HfO2 (P42/nmc), Cu on Hf's site | DD-RSH-CAM (remark: this charge state isn't settled) | distance between Cu and its nearest neighbor O in the +7 charge state: 1.78 Å | off-center displacement of Cu (charge state +7): 0.96 Å | distance between Cu and its nearest neighbor O in the +6 charge state: 1.79 Å | off-center displacement of Cu (charge state +6): 0.85 Å | distance between Cu and its nearest neighbor O in the +1 charge state: 1.91 Å | off-center displacement of Cu (charge state +1): 0.31 Å
OZn, Cu at an interstitial site | DFT (r2SCAN) | distance between Cu and its nearest neighbor O in the +2 charge state: 1.91 Å | distance between Cu and its nearest neighbor O in the +1 charge state: 1.80 Å
paratellurite (O2Te), Cu at an interstitial site | DFT (r2SCAN) | distance between Cu and its nearest neighbor O in the +3 charge state: 1.83 Å | distance between Cu and its nearest neighbor O in the +2 charge state: 1.88 Å | distance between Cu and its nearest neighbor O in the +1 charge state: 2.03 Å | distance between Cu and its nearest neighbor O in the -1 charge state: 2.03 Å
tetragonal O3PbTi (P4mm), Cu at an interstitial site | DD-RSH-CAM | distance between Cu and its nearest neighbor O in the +2 charge state: 1.91 Å | distance between Cu and its nearest neighbor O in the +1 charge state: 2.07 Å
alpha-Ga2O3, Cu at an interstitial site | DFT (r2SCAN) | distance between Cu and its nearest neighbor O in the +3 charge state: 1.97 Å | distance between Cu and its nearest neighbor O in the +2 charge state: 1.97 Å | distance between Cu and its nearest neighbor O in the +1 charge state: 2.05 Å
O2Zr (Pca21), Cu incorporated on the Zr sublattice | hybrid DFT (HSE06) | distance between Cu and its nearest neighbor O in the -1 charge state: 1.94 Å | off-center displacement of Cu (charge state -1): 0.32 Å | distance between Cu and its nearest neighbor O in the -2 charge state: 1.98 Å | off-center displacement of Cu (charge state -2): 0.27 Å | distance between Cu and its nearest neighbor O in the -3 charge state: 1.93 Å | off-center displacement of Cu (charge state -3): 0.92 Å
ordered Hf0.5Zr0.5O2 (P21), Cu incorporated on the Hf sublattice, an ordered alloy | DD-RSH-CAM | distance between Cu and its nearest neighbor O in the -3 charge state: 2.08 Å | off-center displacement of Cu (charge state -3): 0.31 Å
bixbyite O3Y2, Cu at an interstitial site | DD-RSH-CAM | distance between Cu and its nearest neighbor O in the +3 charge state: 1.97 Å | distance between Cu and its nearest neighbor O in the +2 charge state: 2.06 Å | distance between Cu and its nearest neighbor O in the +1 charge state: 1.92 Å
rutile (O2Ti), Cu at an interstitial site | hybrid DFT (HSE06) | distance between Cu and its nearest neighbor O in the +3 charge state: 1.85 Å | distance between Cu and its nearest neighbor O in the +2 charge state: 1.83 Å | distance between Cu and its nearest neighbor O in the +1 charge state: 1.94 Å | distance between Cu and its nearest neighbor O in the 0 charge state: 1.93 Å